rev-vdW-DF2 gives the band of the bend of OH bonded to Si (the lower in wavenumber of 2 such; one mode per cell) at the reacting site after the step O-H* + SiMe2(NMe2)2 → O-SiMe2(NMe2)* + HNMe2 on Q³ α-cristobalite SiO2(101) surface (4.9 SiOH nm⁻²) (1.6 nm² cell) (remark: not checked against measurements; the product may have lower forms) an IIR per cell (E ⊥ surface) of 1.5 km/mol.